## Na3PO4 [R3c], metal: Na
r²SCAN results
reductive stability limit versus sodium metal: 0.00 V
Na capacity of the first reduction step: 0 mAh/g
oxidation potential vs. Na metal: 3.23 V
theoretical Na capacity of the first oxidation plateau: 163 mAh/g

## NaMgAlF6 [Imma], metal: Na
r²SCAN results
reductive stability limit versus sodium metal: 1.06 V
Na capacity of the first reduction step: 85 mAh/g
oxidation potential vs. Na metal: 6.22 V
theoretical Na capacity of the first oxidation plateau: 142 mAh/g